Calculated properties

At the hybrid DFT (HSE06) level, substitutional F at the O site in amorphous Al$_{2}$O$_{3}$ between two Pt(111) electrodes (2.5 Å from the outermost atomic plane of the electrode at interface 1, coordinated by 2 Al and 1 Pt, 9.9×10¹³ cm⁻²) (remark: one site in one model; run without spin) shows a number of electrons the electrode gains from the defect, from Bader analysis of 0.42 and a Q$_{Bader}$(F) of -0.93 e.
At the LAK level, the N_O substitution in the TiN(001)/amorphous ZrO$_{2}$/TiN(001) sandwich containing 5.2 extra O per nm² (2.0 Å from the outermost atomic plane of the electrode at interface 1, coordinated by 1 Ti and 2 Zr, 8.6×10¹³ cm⁻²) (remark: one site in one model) shows a number of electrons the electrode gains from the defect, from Bader analysis of -0.23 and a Q$_{Bader}$(N) of -1.49 e.
At the DFT (r2SCAN) level, interstitial C in a stack of monoclinic HfO$_{2}$(010) sandwiched between TiN(001) electrodes (2.1 angstrom from the electrode's outer atomic plane at interface no. 1, 9.4×10¹³ per square centimetre) (remark: one site in one model; the defect moves or rebonds away from this site; includes another atom's leaving its site) shows a number of electrons the electrode gains from the defect, from Bader analysis of -1.58, a shortest bond distance from the C atom, to a neighboring Ti of 1.95 Å and a Q$_{Bader}$(C) of -1.79 e.
At the DFT (r2SCAN) level, interstitial oxygen in a stack of amorphous Al$_{2}$O$_{3}$ sandwiched between Ru(0001) electrodes (1.4 angstrom from the electrode's outer atomic plane at interface no. 1, 10.5×10¹³ per square centimetre) (remark: one site in one model) shows a number of electrons the electrode gains from the defect, from Bader analysis of -1.03, a shortest bond distance from the O atom, to a neighboring Al of 1.71 Å and a Q$_{Bader}$(O) of -1.34 e.
According to LAK, an O vacancy in a stack of amorphous Ta$_{2}$O$_{5}$ sandwiched between TiN(001) electrodes (amorphous Ta$_{2}$O$_{5}$ region, 7.4 Å away from the last atomic plane of the electrode at interface 1, bonded to 2×Ta, 8.6×10¹³ cm⁻²) (remark: one site in one model) has a number of electrons the electrode gains from the defect, from Bader analysis of 0.01.
According to hybrid DFT (HSE06), the C_O substitution in the TiN(001)/amorphous SiO$_{2}$/TiN(001) sandwich containing 1.7 extra O per nm² (2.7 Å from the outermost atomic plane of the electrode at interface 1, coordinated by 2 Si and 1 Ti, 8.6×10¹³ cm⁻²) (remark: one site in one model; the defect moves or rebonds away from this site; includes another atom's leaving its site) has a number of electrons the electrode gains from the defect, from Bader analysis of -1.01 and a Q$_{Bader}$(C) of -2.80 e.
At the DFT (r2SCAN) level, N on O's site in a stack of amorphous Al2O3 between Mo(110) electrodes (9.0 Å from the electrode's outer plane at interface 1, in the amorphous Al2O3, at a site bonded to 3 Al, 8.9×10¹³ per cm²) (remark: one site in one model; the defect moves or rebonds away from this site) shows a number of electrons the electrode gains from the defect, from Bader analysis of -0.18, a Q$_{Bader}$(N) of -2.40 e and a shortest bond distance from the N atom, to a neighboring Al of 1.84 Å.
At the DFT (PBEsol) level, C on O's site in a stack of amorphous HfO$_{2}$ between TaN(001) electrodes (2.1 Å from the outermost atomic plane of the electrode at interface 1, coordinated by 3 Hf and 1 Ta, 8.0×10¹³ cm⁻²) (remark: one site in one model) shows a number of electrons the electrode gains from the defect, from Bader analysis of 0.00 and a Q$_{Bader}$(C) of -1.74 e.
At the LAK level, Cl on O's site in a stack of orthorhombic Hf0.5Zr0.5O2 between TiN(111) electrodes (1.6 Å from the electrode's outer plane at interface 1, at a site bonded to 3 Ti + 1 Zr, 6.3×10¹³ per cm²) (remark: one site in one model; the defect moves or rebonds away from this site) shows a number of electrons the electrode gains from the defect, from Bader analysis of 0.50 and a Q$_{Bader}$(Cl) of -0.94 e.
According to DFT (r2SCAN), interstitial F in a stack of orthorhombic Hf0.5Zr0.5O2 between W(001) electrodes with 6.0 more O per nm² (2.5 angstrom from the electrode's outer atomic plane at interface no. 1, 7.5×10¹³ per square centimetre) (remark: one site in one model; the defect moves or rebonds away from this site) has a number of electrons the electrode gains from the defect, from Bader analysis of -0.55, a shortest bond distance from the F atom, to a neighboring Zr of 2.09 Å and a Q$_{Bader}$(F) of -0.80 e.
According to hybrid DFT (HSE06), O vacancy in amorphous HfO$_{2}$ stack with W(110) electrodes (1.2 Å from the outermost atomic plane of the electrode at interface 1, coordinated by 1 Hf and 3 W, 8.8×10¹³ cm⁻²) (remark: one site in one model) has a number of electrons the electrode gains from the defect, from Bader analysis of 1.04.
According to hybrid DFT (HSE06), an O vacancy in a stack of monoclinic HfO2(010) between Mo(110) electrodes with 5.6 more O per nm² (4.3 Å from the electrode's outer plane at interface 2, in the monoclinic HfO2, at a site bonded to 4 Hf, 9.4×10¹³ per cm²) (remark: one site in one model; only metastable here; unstable Bader basins) has a number of electrons the electrode gains from the defect, from Bader analysis of 0.02.
At the hybrid DFT (HSE06) level, aluminum on hafnium's site in a stack of monoclinic HfO$_{2}$(010) sandwiched between Pt(111) electrodes (in monoclinic HfO$_{2}$, 3.1 Å from the outermost electrode layer at interface 1, site with 7 O nearest neighbours, areal density 9.4×10¹³ cm⁻²) (remark: one site in one model; the defect moves or rebonds away from this site; run without spin) shows a number of electrons the electrode gains from the defect, from Bader analysis of -0.48 and a Q$_{Bader}$(Al) of 2.58 e.
According to hybrid DFT (HSE06), an oxygen vacancy in an O-rich W(110)/a-SiO$_{2}$/W(110) stack (1.8 additional O per nm²) (amorphous SiO$_{2}$ region, 3.8 Å away from the last atomic plane of the electrode at interface 2, bonded to 2×Si, 8.8×10¹³ cm⁻²) (remark: one site in one model) has a number of electrons the electrode gains from the defect, from Bader analysis of 0.07 and a nearest Si-Si distance spanning the vacancy of 2.50 Å.
At the hybrid DFT (HSE06) level, Ti on Hf's site in a stack of amorphous HfO2 and amorphous SiO2 between TiN(001) electrodes with 1.7 more O per nm² (2.1 Å from the electrode's outer plane at interface 1 (with the amorphous HfO2), at a site bonded to 1 N + 6 O, 8.6×10¹³ per cm²) (remark: one site in one model) shows a number of electrons the electrode gains from the defect, from Bader analysis of -0.19 and a Q$_{Bader}$(Ti) of 2.21 e.
At the LAK level, an interstitial Cl atom in a stack of amorphous SiO$_{2}$ between two Ru(0001) electrodes, with 1.1 excess O atoms per nm² (1.9 angstrom from the electrode's outer atomic plane at interface no. 1, 10.5×10¹³ per square centimetre) (remark: one site in one model) shows a number of electrons the electrode gains from the defect, from Bader analysis of -0.53 and a Q$_{Bader}$(Cl) of -0.52 e.
According to hybrid DFT (HSE06), substitutional H at the O site in amorphous HfO$_{2}$ between two Ru(0001) electrodes (1.0 Å from the outermost atomic plane of the electrode at interface 1, coordinated by 3 Hf and 1 Ru, 10.5×10¹³ cm⁻²) (remark: one site in one model; the defect moves or rebonds away from this site; run without spin) has a number of electrons the electrode gains from the defect, from Bader analysis of 0.67 and a Q$_{Bader}$(H) of -0.35 e.
According to hybrid DFT (HSE06), La on Si's site in a stack of amorphous SiO$_{2}$ between TaN(001) electrodes with 4.0 more O per nm² (amorphous SiO$_{2}$ region, 3.7 Å away from the last atomic plane of the electrode at interface 1, bonded to 4×O, 8.0×10¹³ cm⁻²) (remark: one site in one model; includes another atom's leaving its site) has a number of electrons the electrode gains from the defect, from Bader analysis of -0.37 and a Q$_{Bader}$(La) of 2.30 e.
At the DFT (PBEsol) level, Si on Al's site in a stack of amorphous Al$_{2}$O$_{3}$ between TiN(001) electrodes with 5.2 more O per nm² (2.2 Å from the outermost atomic plane of the electrode at interface 1, coordinated by 1 N and 5 O, 8.6×10¹³ cm⁻²) (remark: one site in one model) shows a number of electrons the electrode gains from the defect, from Bader analysis of 0.31 and a Q$_{Bader}$(Si) of 3.17 e.
At the LAK level, interstitial hydrogen in a stack of amorphous SiO$_{2}$ sandwiched between Pt(111) electrodes (1.7 angstrom from the electrode's outer atomic plane at interface no. 1, 9.9×10¹³ per square centimetre) (remark: one site in one model; run without spin) shows a number of electrons the electrode gains from the defect, from Bader analysis of 0.00 and a Q$_{Bader}$(H) of 0.01 e.